DFT results

According to PBEsol, fluorite-type strontium chloride (+1% equibiaxial strain in (001)) has a harmonic mean of the directional hole effective masses of 1.003 mₑ, an energy relative to the unstrained structure of 1.348 meV per atom and an average in-plane stress (tensile positive) of 0.801 GPa.